Task: estimate the RPA@PBEsol//r2SCAN+rVV10 result for H2O adsorbed on α-cristobalite SiO2(101) with 4.9 OCH3 per nm² (coverage 0.61 per nm², intact) (remark: not checked against measurements; at best metastable, as a reacted form is lower in r2SCAN+rVV10).
Answer: adsorption energy (negative if bound) -0.35 eV

Task: estimate the rev-vdW-DF2//r2SCAN+rVV10 result for SiH2 adsorbed on Si(100)-(2×1), with one OH and one H on each dimer, and every OH on the same side of the row (coverage 0.85 per nm², intact) (remark: not checked against measurements; at best metastable, as a reacted form is lower in r2SCAN+rVV10).
Answer: adsorption energy (negative if bound) -1.45 eV

Task: estimate the optB88-vdW//rev-vdW-DF2 result for Ru(EtCp)(dmpd) adsorbed on Ru(0001) precovered with 5.0 O per nm² (1.59 nm² cell, dmpd: 2,4-dimethylpentadienyl) (remark: the same calculation in rev-vdW-DF2 missed its lab check on clean surfaces).
Answer: adsorption energy E_ads (negative = bound) -1.73 eV and E_ads − E_ads(clean surface), positive if weaker -0.24 eV

Q: What does RPBE-D3//r2SCAN+rVV10 give for GaMe3 adsorbed on fluorinated rutile TiO2(110), with 5.2 terminal F and 5.2 bridging F per nm² (coverage 0.87 per nm², intact) (remark: not checked against measurements; the gap nearly closes, so it's sensitive to the cell and method; depends on the slab's thickness; the surface is metastable, as it has a lower form; at best metastable, as a reacted form is lower in r2SCAN+rVV10)?
A: The adsorption energy (negative if bound) is -0.46 eV.

Q: What does rev-vdW-DF2//r2SCAN+rVV10 give for SiH2Me2 adsorbed on hydroxylated α-Al2O3(0001), with 15.3 bridging OH per nm² (coverage 0.73 per nm², intact) (remark: not checked against measurements)?
A: The adsorption energy (negative if bound) is -0.37 eV.

Task: estimate the rev-vdW-DF2 result for Cu(111) with adsorbed CCl4 and no other surface species or termination layer (coverage 1.14 per nm², intact) (remark: the same calculation in r2SCAN+rVV10 missed its lab check; at best metastable, as a reacted form is lower in r2SCAN+rVV10).
Answer: adsorption energy (negative if bound) -0.40 eV

Q: What does optB88-vdW//rev-vdW-DF2 give for H2O on Mo(111) (remark: the same calculation in rev-vdW-DF2 missed its lab check)?
A: The adsorption energy E_ads (negative = bound) is -0.77 eV.

Q: What does rev-vdW-DF2 give for Al(CH3CH(CH2)CH3)2(CH2CHCH2) adsorbed on Al/Ir-terminated IrAl(110) (remark: this method missed its lab check; a pose with a barely broken bond is lower; some starts fell apart, so it may be short-lived)?
A: The adsorption energy E_ads (negative = bound) is -2.84 eV and the formation energy referenced to solid Al and gas-phase CH4 and H2 is 5.64 eV.